Calculated properties

amorphous In-Ga oxide (In:Ga = 1:1), O atom (bonded to 2 In and 1 Ga; 3.12 Å from the defect) at interstitial H (charge -1; as H on metal; nearest metals Ga at 1.7 Å, In at 2.0 Å, Ga at 3.3 Å, In at 3.3 Å and In at 3.4 Å) by DFT-r2SCAN (remark: not checked against measurements; a learned potential made the glass; usually not the lowest form at this charge; without the cell's charged background, about 0.2 eV higher per unit of positive charge; with the core hole its sign may differ) => initial-state O 1s core-level binding energy shift relative to the O average in the defect-free film -0.35 eV, defect-induced initial-state shift in the O 1s binding energy of the same atom -0.06 eV
amorphous multicomponent oxide with In, Ga and Zn cations in a mole ratio of 1:1:4, O atom (of those within 4 Å) whose 1s level changes most at an O vacancy holding two H (charge 0) by DFT-r2SCAN (remark: such values missed their lab check; a learned potential made the glass; some sites include a lasting rearrangement of the glass) => mean magnitude of the ¹⁷O quadrupolar coupling constant C_Q over 4 sites 2.39 MHz, minimum magnitude of the ¹⁷O quadrupolar coupling constant C_Q over 4 sites 1.99 MHz, maximum absolute nuclear quadrupole coupling constant C_Q of oxygen-17 among 4 sites 3.15 MHz, 1σ variation over 4 sites in the unsigned ¹⁷O NMR quadrupolar coupling C_Q 0.52 MHz
substitutional CO on the S site in a freestanding 2H-MoS2 monolayer by DFT-HSE06 (remark: a lower bound, as the guest's own compounds aren't counted; not checked against measurements) => formation energy for q = 0, Mo-rich, with μ_C set by graphite and μ_O by O2 gas -0.03 eV, formation energy for q = 0, S-rich, with μ_C set by graphite and μ_O by O2 gas 1.44 eV
amorphous In-Ga-Zn oxide (In:Ga:Zn = 4:2:3), In atom (with a share of the trapped electrons; neighbours O at 2.06, 2.21 and 2.24 Å; nearest metal In at 2.84 Å; 4.22 Å from the defect) at interstitial H (charge -1; as a hydroxyl; nearest metals Zn at 2.4 Å, In at 2.6 Å, In at 2.6 Å, In at 3.0 Å and In at 3.0 Å) by r2SCAN ΔSCF (remark: not checked against measurements; a learned potential made the glass; it may ionize in a larger cell; metals trap two of the electrons, and in HSE06 such forms are almost never as stable as charge +1; includes a lasting rearrangement of the glass; without the cell's charged background, about 0.2 eV higher per unit of positive charge) => ΔBE(In 3d) relative to the In mean in the defect-free film -0.37 eV